DFT-r2SCAN gives Sn₆SiGe₃ (R3m, #160) a formation energy of 0.07 eV/atom.

PET-OMAD-S (machine-learned potential) predicts that KBiSSe (R3m, #160) has a C44 of 24.65 GPa, a Voigt-Reuss-Hill Poisson ratio ν_VRH of 0.245, a polycrystalline P-wave velocity of 3.529 km/s, a polycrystalline shear wave velocity of 2.050 km/s and a ΘD (elastic) of 222.5 K.

MACE-MPA-0 (machine-learned potential) predicts that Nb₄Au₃ (P6/mmm, #191) (lattice fixed to that of Nb₄Cu₃) (remark: without LO-TO splitting) has a highest optical phonon frequency at Γ of 386 cm⁻¹.

TM predicts that MgNiCuZn (F4̄3m, #216) (at 7.5 gigapascals) has a calculated E_gap of 0.00 eV.

TM gives MoRuNi₂ (I4/mmm, #139) a formation energy of 0.01 eV/atom.

DFT-r2SCAN gives TaAsO (P2₁/c, #14) a N(E) within ~0.4 eV of EF of 0.332 states/eV per atom.

DFT-r2SCAN predicts that GeSi₇ (R3m, #160) has a calculated minimum direct band gap of 1.640 eV.

DFT-PBEsol predicts that AuCu2In (I-4m2) (remark: without LO-TO splitting) has a highest optical phonon frequency at Γ of 180 cm⁻¹.